Compound  Space group  Case  Theory  Volume [Å³/atom]
GaSb1−xAsx (x = 0.378)  F-43m, No. 216  randomly mixed alloy  r²SCAN+rVV10  26.1
ZrSiS1−xSex (x = 0.75)  P4/nmm, No. 129  randomly mixed alloy  r2SCAN  18.3